Computed values

In₅P₄Sb (space group Imm2, orthorhombic) was studied in PET-OMAD-S (machine-learned potential), where its lowest q = 0 optical phonon frequency ν_opt (minus sign if imaginary) equals 41.33 cm^-1.